DFT results

compound & system & theory & remark & net Rh GPC at 100 °C [atoms/nm²] & net Rh GPC at 200 °C [atoms/nm²] \\
\hline
thermal ALD of Rh on Rh(111) from RhCl3, then CH3CH2I, then H2 & doses: 10 Pa for 2 s then 100 Pa for 10 s then 100 Pa for 10 s, with 5 s purges & a mean-field microkinetic model on optB88-vdW//rev-vdW-DF2 (worse than guessing on published processes) & this model missed its lab check; self-limited growth & 0.92 & 3.4 \\